DFT results

Q: What does rSCAN give for orthorhombic BrCl3K2Pd (Amm2, no. 38) (remark: doubtful: it includes the strain energy of another functional's geometry)?
A: The mixing energy relative to K2PdBr4 and K2PdCl4 in the P4/mmm structure is 0.873 meV/atom.